formula, space group, functional, crystallographic density D_x [g cm⁻³], E_compound − E_competing phases [meV per atom], cohesion energy [eV atom⁻¹], DOS at E_F [per eV per atom]
Bi2Ba5O2, No. 12, r2SCAN, 6.58, 277, 3.92, 0.25